r2SCAN with HSE06 band edges run on C-type yttrium oxide, Pd interstitial defect (Pd_i) (remark: further charges may be stable) finished: unpaired electrons (charge +4) = 0.00, unpaired electrons (charge +3) = 1, unpaired electrons (charge +2) = 0.00, unpaired electrons (charge +1) = 1, unpaired electrons (charge 0) = 0.00, unpaired electrons (charge -2) = 0.00
r2SCAN with HSE06 band edges run on hexagonal SrSnSi3O9 in #188, Sr monovacancy (V_Sr) (remark: further charges may be stable) finished: unpaired electrons (charge -1) = 1, unpaired electrons (charge -2) = 0.00
r2SCAN+rVV10 with HSE06 band edges run on cinnabar (mercury sulfide), Hg-on-S antisite (Hg_S) (remark: further charges may be stable) finished: unpaired electrons (charge +2) = 0.00, unpaired electrons (charge 0) = 0.00, unpaired electrons (charge -1) = 1, unpaired electrons (charge -2) = 0.00
r2SCAN with HSE06 band edges run on monoclinic CaAl2SiO6 in #9, Al-site Mg (Mg_Al), site 4a at 0.01 0.41 0.52 finished: unpaired electrons (charge 0) = 1, unpaired electrons (charge -1) = 0.00
r2SCAN+rVV10 with HSE06 band edges run on tetragonal InAsS4 in #82, S-site F (F_S) finished: unpaired electrons (charge +1) = 0.00, unpaired electrons (charge 0) = 1, unpaired electrons (charge -1) = 0.00
r2SCAN+rVV10 with HSE06 band edges run on sulvanite-type copper vanadium telluride, vanadium-site Mo (Mo_V) (remark: further charges may be stable) finished: unpaired electrons (charge +1) = 0.00, unpaired electrons (charge 0) = 1, unpaired electrons (charge -1) = 2
r2SCAN+rVV10 with HSE06 band edges run on tetragonal Ba3TiS5 in #140, Ba-site K (K_Ba), site 8h at 0.16 0.66 0 finished: unpaired electrons (charge +1) = 0.00, unpaired electrons (charge 0) = 1, unpaired electrons (charge -1) = 0.00
r2SCAN with HSE06 band edges run on triclinic silver dimolybdate, Ag-site Cd (Cd_Ag), site 2i at 0.23 0.73 0.54 (remark: further charges may be stable) finished: unpaired electrons (charge +1) = 0.00, unpaired electrons (charge 0) = 1
r2SCAN with HSE06 band edges run on monoclinic Cd2P6O17 in #14, O-site S (S_O), site 4e at 0.45 0.64 0.58 (remark: By its imaginary polar vibration the perfect crystal would distort at 0 K, and these numbers are for the undistorted form) finished: unpaired electrons (charge +2) = 0.00, unpaired electrons (charge +1) = 1, unpaired electrons (charge 0) = 0.00
r2SCAN with HSE06 band edges run on MgCdO2 in R-3m, Li on Cd's site finished: unpaired electrons (charge +1) = 0.00, unpaired electrons (charge 0) = 1, unpaired electrons (charge -1) = 0.00
r2SCAN with HSE06 band edges run on tetragonal ordered In0.5Al0.5N in #122, N interstitial (N_i) (remark: further charges may be stable) finished: unpaired electrons (charge +3) = 0.00, unpaired electrons (charge +2) = 1, unpaired electrons (charge +1) = 2, unpaired electrons (charge 0) = 1
r2SCAN with HSE06 band edges run on zircon-type scandium vanadate, Sc-site Zr (Zr_Sc) (remark: further charges may be stable) finished: unpaired electrons (charge +1) = 0.00, unpaired electrons (charge 0) = 1